At the HSE06 level, WRu2Ni (P4/mmm) shows a single-crystal elastic constant C13 of 268.5 GPa, a single-crystal elastic constant C33 of 472.0 GPa, a single-crystal elastic constant C44 of 226.7 GPa, a Hill-averaged Poisson ratio of 0.272, a longitudinal wave speed c_L in a polycrystal of 6.309 km s⁻¹ and a shear sound speed (polycrystalline) of 3.533 km s⁻¹.

At the PBEsol level, the francium cesium platinum hydride Fr3CsPt2H4 (Amm2, orthorhombic) (+3% biaxial strain in the (100) plane, other dimensions held) shows a lowest zone-center optical phonon frequency (negative if imaginary) of 14.31 cm^-1.